Calculated properties

DFT (r2SCAN) gives neutral Pd_i in cubic ErPd3S4 (Pm-3n) (32-atom cell) a density of states N(E) averaged over approximately E_F ± 0.4 eV of 0.511 states/eV per atom, a spin polarization near E_F of -52.60 %, a net magnetic moment of the simulation cell (spin only) of 10.91 Bohr magnetons and a highest spin moment of any atom of 2.698 Bohr magnetons.
r2SCAN+SOC gives neutral V_Zr (13-fold site) in trigonal Zr6AuSn2 (P31m) (27-atom cell) a density of states N(E) averaged over approximately E_F ± 0.4 eV of 0.989 states/eV per atom.
HSE12+SOC predicts that the (001) surface of Ca5Se4Te (I4/m) (11.9 Å film) has a theoretical minimum direct band gap of 3.156 eV.
WC gives cubic NbMo (Pm-3m) a density of states N(E) averaged over approximately E_F ± 0.2 eV of 0.577 states/eV per atom and an average Fermi velocity of 8.518 10⁵ m/s.